| crystal | space group | case | theory | result |
|---|---|---|---|---|
| diamond (C) | - | Br_C | r²SCAN with HSE06 band edges | PL FWHM (300 K, hole capture, initial charge 0) 0.53 eV |
| rhombohedral Mg₃O₆Te | R3 | V_Mg, Wyckoff position 3a (0, 0, 0.49) | r²SCAN with HSE06 band edges | full width at half maximum of the emission band at 300 K for electron capture at charge -1 0.72 eV |
| monoclinic CaF₈In₂ | C2/m | Sn_In | r²SCAN with HSE06 band edges | PL FWHM (300 K, hole capture, initial charge -1) 0.83 eV |
| Ba2SrTeO6 | R-3 | Sr vacancy | r²SCAN with HSE06 band edges | full width at half maximum of the emission band at 300 K for electron capture at charge -1 0.73 eV |